Simulation summary

r²SCAN+rVV10 predicts that CsAc2CuSe4 in P21/m, #11 has a mass density of 6.08 g/cm^3, an energy above the convex hull of competing phases of 92 meV/atom and an E_coh of 4.67 eV per atom.

r²SCAN gives LiNi2Sn in F-43m, #216 a mass density of 7.80 g/cm^3, an energy above the convex hull of competing phases of 89 meV/atom, an E_coh of 3.69 eV per atom and a DOS(E_F) of 0.55 per eV per atom.

r²SCAN+rVV10 predicts that RbNaCdSe2 in I-4m2, #119 has a mass density of 4.41 g/cm^3, an energy above the convex hull of competing phases of 14 meV/atom and an E_coh of 2.85 eV per atom.

r²SCAN gives BeAlON in Pca21, #29 a mass density of 3.18 g/cm^3, an energy above the convex hull of competing phases of 105 meV/atom and an E_coh of 5.95 eV per atom.

r²SCAN predicts that Mn6Co6BP5 in Pm, #6 has a mass density of 7.10 g/cm^3, an energy above the convex hull of competing phases of 21 meV/atom, an E_coh of 4.51 eV per atom and a DOS(E_F) of 0.33 per eV per atom.

r²SCAN predicts that TiTaMo in I4mm, #107 has a mass density of 10.75 g/cm^3, an E_coh of 6.16 eV per atom and a DOS(E_F) of 1.364 per eV per atom.

r²SCAN gives Co6Ga2Se7S2 in F222, #22 a mass density of 5.06 g/cm^3 and an E_coh of 3.83 eV per atom.

r²SCAN+U gives CuNiF5 in P-1 a mass density of 4.74 g/cm^3 and an energy above the convex hull of competing phases of 23 meV/atom.

r²SCAN+rVV10 gives EuBiO3 in P4/nmm, #129 a mass density of 8.51 g/cm^3, an energy above the convex hull of competing phases of 38 meV/atom, an E_coh of 4.96 eV per atom and a DOS(E_F) of 0.10 per eV per atom.

r²SCAN+rVV10 gives V2O2(OH)3 in Cm, #8 a mass density of 3.63 g/cm^3, an energy above the convex hull of competing phases of 0 meV/atom and an E_coh of 5.09 eV per atom. As measured, V2O2(OH)3 (häggite, C2/m) has a density of 3.53 g/cm³ (from X-ray cell).

r²SCAN+U predicts that Pb4Mn3AlO4(BO3)4 in P-1 has a mass density of 6.34 g/cm^3 and an energy above the convex hull of competing phases of -1 meV/atom.

r²SCAN+rVV10 gives Cs2PtS2 in Immm a mass density of 6.14 g/cm^3, an energy above the convex hull of competing phases of -88 meV/atom and an E_coh of 3.89 eV per atom.